Simulation summary

Q: What does DFT-LDA give for alpha-O2Te (uniaxial [001] strain of +1%)?
A: The E_strained − E_unstrained is 0.482 meV/atom and the uniaxial tensile stress (negative in compression) is 1.441 GPa.

Q: What does HSE give for the tungsten aluminum oxide WAlO4 (C2/m, #12) (+2.4% biaxial (001) strain at constant perpendicular cell length)?
A: The calculated bandgap is 2.2 eV.

Q: What does DFT-LDA give for the lanthanum chromium aluminum oxide La2CrAlO6 (P4/mmm, #123) (remark: not the ground state)?
A: The maximum site-projected spin moment is 2.796 μB.

Task: estimate the mBJ result for GaAl3BN5 (R3m).
Answer: calculated bandgap 3.9 eV

Q: What does SG4 give for the zinc zirconium fluoride ZnZrF6 (P-31c, #163)?
A: The calculated min. direct gap is 6.097 eV.

Task: estimate the GGA-PBEsol result for intermetallic TiMoCo5Pt (Pmm2, #25).
Answer: bulk modulus K 268 GPa

Task: estimate the r2SCANh result for Hg3S6Se2Zn5 (P3m1, #156) (biaxial ε∥ = +1.6%, (0001) plane).
Answer: calculated min. direct gap 0.846 eV

Q: What does HSE give for the silver indium aluminum selenide Ag3InAl2Se6 (I-4, #82)?
A: The formation enthalpy is -0.7 eV per atom.

Q: What does DFT-LDA give for Hg5Pb3S7Se (P3m1, #156)?
A: The formation enthalpy is -0.4 eV per atom.

Q: What does SevenNet-l3i5 (machine-learned potential) give for SSe3Sr6Te2 (C2/m, #12)?
A: The bulk modulus K is 37 GPa.

Task: estimate the PET-OMat-S (machine-learned potential) result for intermetallic ZrPd8 (I4/mmm, #139).
Answer: mean atomic volume 16 Å³/atom

Q: What does evGW0@r2SCAN give for ordered Sn0.5Si2.5N4 (I-4, #82) (using the GeSi5N8 cell parameters)?
A: The calculated min. direct gap is 5.993 eV.

Q: What does HISS give for Al3GaMn3O12Y (R-3, #148) (120° spin configuration)?
A: The calculated min. direct gap is 5.481 eV, the maximum site-projected spin moment is 3.345 μB and the relative total energy (ferromagnetic start = 0) is -6.443 meV per Mn atom.

Q: What does PET-OMat-S (machine-learned potential) give for Pb6SSe4Te (P3m1, #156)?
A: The bulk modulus K is 43 GPa.

Q: What does r²SCAN give for the titanium nickel silicide TiNi2Si6 (P-3m1, #164) (biaxial ε∥ = -1%, (0001) plane)?
A: The calculated bandgap is 0.0 eV.

Q: What does r²SCAN give for intermetallic Ti6CuGa2 (P-62m, #189)?
A: The density of electronic states g(E) within roughly 0.2 eV on either side of the Fermi level is 0.964 states/eV per atom.